Simulation summary

LAK on r2SCAN geometries predicts that a Ga atom (bonded to 5 O; 3.01 Å from the defect) at interstitial H (charge -1; as a hydroxyl; nearest metals In at 2.6 Å, Zn at 2.6 Å, Ga at 3.0 Å, Ga at 3.0 Å and Ga at 3.1 Å) in amorphous InGaZnO4 with a low mass density of 5.24 g cm⁻³ (remark: such values missed their lab check; a learned potential made the glass; metals trap two of the electrons, and in HSE06 such forms are almost never as stable as charge +1) has a ⁷¹Ga NMR quadrupolar coupling parameter C_Q of 14.7 MHz. HSE06 on r2SCAN geometries predicts that a Ga atom (bonded to 4 O; 3.82 Å from the defect) at interstitial H (charge -1; as H on metal; nearest metals In at 1.9 Å, In at 1.9 Å, Ga at 2.8 Å, Ga at 2.9 Å and In at 3.2 Å) in amorphous In-Ga-Zn-O (In:Ga:Zn = 4:2:3) (remark: such values missed their lab check; a learned potential made the glass; usually not the lowest form at this charge) has a ⁷¹Ga NMR quadrupolar coupling parameter C_Q of -13.3 MHz. r2SCAN meta-GGA predicts that a Ga atom (neighbours O at 1.89, 1.92, 1.98, 2.00 and 2.01 Å; nearest metal Ga at 2.93 Å; 3.21 Å from the defect) at interstitial H (charge +1; as a hydroxyl; nearest metals Ga at 2.4 Å, Ga at 2.5 Å, Ga at 2.6 Å, Ga at 2.7 Å and Ga at 3.2 Å) in amorphous-phase Ga2O3 (remark: such values missed their lab check; a learned potential made the glass; the sign means little, as η is near 1) has a ⁷¹Ga NMR quadrupolar coupling parameter C_Q of 9.8 MHz and an asymmetry parameter of the nuclear quadrupole interaction of 0.91. r2SCAN with semicore states predicts that a Ga atom (bonded to 4 O at 1.82 to 1.88 Å) in amorphous In-Ga-Zn oxide (In:Ga:Zn = 1:3:2) (defect-free, quenched sample 1) (remark: such values missed their lab check; a learned potential made the glass; the sign means little, as η is near 1) has a ⁷¹Ga NMR quadrupolar coupling parameter C_Q of -16.0 MHz. r2SCAN meta-GGA gives a Ga atom (bonded to 4 O at 1.83 to 1.86 Å) in amorphous In-Ga-Zn-O (In:Ga:Zn = 2:2:1) (defect-free quenched configuration #2) (remark: such values missed their lab check; a learned potential made the glass; the sign means little, as η is near 1) a ⁷¹Ga NMR quadrupolar coupling parameter C_Q of 13.9 MHz and an asymmetry parameter of the nuclear quadrupole interaction of 0.91. r2SCAN with semicore states gives a Ga atom (bonded to 4 O at 1.80 to 1.90 Å) in amorphous In-Ga-Zn-O (In:Ga:Zn = 1:2:1) (defect-free quenched configuration #4) (remark: such values missed their lab check; a learned potential made the glass; the sign means little, as η is near 1) a ⁷¹Ga NMR quadrupolar coupling parameter C_Q of 20.6 MHz. LAK on r2SCAN geometries gives a Ga atom (bonded to 5 O; 2.04 Å from the defect) at an O vacancy (charge +2; the missing O was bonded to 3 In and 1 Ga; nearest metals Ga at 2.0 Å, In at 2.3 Å, In at 2.5 Å, In at 2.7 Å and In at 3.3 Å) in In-Ga-O in the amorphous phase (In:Ga at. ratio 1:1) (remark: such values missed their lab check; a learned potential made the glass) a ⁷¹Ga NMR quadrupolar coupling parameter C_Q of -23.8 MHz. r2SCAN meta-GGA gives a Ga atom (bonded to 5 O at 1.86 to 2.03 Å) in amorphous In-Ga oxide (In:Ga = 1:2) (defect-free, quenched sample 2) (remark: such values missed their lab check; a learned potential made the glass) a ⁷¹Ga NMR quadrupolar coupling parameter C_Q of -7.8 MHz and an asymmetry parameter of the nuclear quadrupole interaction of 0.70.